Calculations on a Co atom (in C10H10Co2O4; bonded to 4 C and H, and to 2 Rh of the surface) of reacted dicobalt hexacarbonyl tert-butylacetylene (split into C10H10Co2O4 (on Rh) and 2 × CO (on Rh)) on bare Rh(111) surface (at a coverage of 1.01/nm²) with r2SCAN on r2SCAN+rVV10 geometries (remark: other products may be lower) yield a Bader atomic charge q(Co) in the electronic ground state of 0.55 e, an atoms-in-molecules (AIM) charge on Co with the core vacancy present and its charge counted of 0.40 e and a ΔN<sub>Bader</sub> of the adsorbate (core-hole state minus ground state, overestimates charge transfer) of 0.98.

With r2SCAN on r2SCAN+rVV10 geometries, we obtain for a surface Co atom (bonded to 9 Co, and to Cl and Mo of the adsorbate; 0.2 Å above the adsorbate-free surface's top heavy atom) beside reacted MoOCl4 (split into Cl2MoO (on Co) and 2 × Cl (on Co)) on bare Co(0001) (coverage 1.19 per nm²) (remark: other products may be lower) a Bader atomic charge q(Co) in the electronic ground state of 0.11 e, an atoms-in-molecules (AIM) charge on Co with the core vacancy present and its charge counted of 0.00 e, a ground-state local spin moment of Co of 1.79 Bohr magnetons and a local spin magnetic moment on Co in the core-hole state of 0.44 Bohr magnetons.

Calculations on Co on Zn's site at the intrinsic stacking fault on (111) in ZnSe [F-43m] (charge 0) with r2SCAN meta-GGA yield a QTAIM charge of Co in the site adjacent to the fault plane of 0.84 e, a nearest-neighbour distance of Co at the site closest to the fault plane of 2.423 Å, a Bader charge of Co far from the fault of 0.84 e, a Co nearest-neighbour distance far from the fault plane of 2.421 Å and a defect relaxation volume away from the fault, in the bulk-like region of -2.2 Å3.

Calculations on Co/1H-MoSe<sub>2</sub> monolayer with one upper-face Se monovacancy (one Co atom, no substrate) (relaxed adsorption geometry, approach from above) with r2SCAN+rVV10 yield an electrons lost by Co according to Bader charge analysis of 0.14 e, a site-projected moment of Co (Hirshfeld scheme) of 1.78 Bohr magnetons, a spin moment of the whole cell (N↑ − N↓) of 1 Bohr magnetons and a shortest Co-Mo distance of 2.49 Å.

With r2SCAN meta-GGA, we obtain for vacancy-mediated migration of cobalt in NNb [#187] (substitutional on the Nb site, paired with V_Nb) a QTAIM (Bader) net atomic charge of Co at the saddle point of 0.57 e, a magnetic moment of Co at the transition state of 1.48 Bohr magnetons, a relaxation volume ΔV<sub>rel</sub> at the transition state of -4.6 Å3, a minimum Co-N distance at the transition state of 2.18 Å and a minimum Co-Nb distance at the transition state of 2.66 Å.

Calculations on vacancy-mediated migration of cobalt in Si<sub>2</sub>Ta [#180] (substitutional on the Si site, paired with V_Si) with r2SCAN meta-GGA yield a Q<sub>Bader</sub>(Co), lowest-energy state of -0.14 e, a μ(Co) in the lowest-energy state of 1.36 Bohr magnetons, a defect relaxation volume in the ground state of -2.3 Å3, a minimum Co-Si distance in the ground state of 2.47 Å and a minimum Co-Ta distance in the ground state of 2.52 Å.

Calculations on Co<sub>i</sub> in B<sub>2</sub>Ti [#191] with r2SCAN meta-GGA yield a QTAIM atomic charge q(Co) of -0.39 e, a μ(Co) of 0.0 Bohr magnetons, a relaxation volume of 15.5 Å3, a minimum Co-Ti distance of 1.89 Å and a minimum Co-B distance of 1.90 Å.

Calculations on Co single atom on pristine 1T-phase HfSe<sub>2</sub> monolayer, free-standing (at its landing site) with r2SCAN+rVV10 yield an electrons lost by Co according to Bader charge analysis of 0.40 e, a shortest Co-Se distance of 2.32 Å and a shortest Co-Hf distance of 2.88 Å.

Calculations on Co<sub>N</sub> in AlN<sub>2</sub>Ti [#141] (ordered phase of the alloy) with r2SCAN meta-GGA yield a QTAIM atomic charge q(Co) of -2.01 e, a μ(Co) of 0.0 Bohr magnetons, a relaxation volume of 10.5 Å3, a minimum Co-Ti distance of 2.04 Å and a minimum Co-Al distance of 2.24 Å.

Calculations on Co on Ta's site in Ta [Im-3m] with r2SCAN meta-GGA yield a QTAIM atomic charge q(Co) of -0.82 e, a μ(Co) of 1.38 Bohr magnetons, a relaxation volume of -7.1 Å3 and a minimum Co-Ta distance of 2.79 Å.

With r2SCAN+rVV10, we obtain for Co adatom on freestanding pristine h-BN monolayer, biaxially stretched by 2% (at its landing site) an electrons lost by Co according to Bader charge analysis of 0.13 e, a site-projected moment of Co (Hirshfeld scheme) of 2.78 Bohr magnetons, a spin moment of the whole cell (N↑ − N↓) of 3 Bohr magnetons, a shortest Co-B distance of 2.33 Å and a shortest Co-N distance of 2.34 Å.

Calculations on one additional Co atom in an amorphous borosilicate network with four B atoms per 15 Si atoms (charge q = +1, average of all cells) with r2SCAN meta-GGA (remark: the glass is a bond-switching model) yield an atoms-in-molecules charge of Co in the pre-migration state of 0.80 e, a net spin moment at the initial site of the migration path of 2 Bohr magnetons, a distance from Co to its nearest atom at the start of migration of 1.98 Å and a deformation energy of the glass, initial site of the hop of 0.56 eV.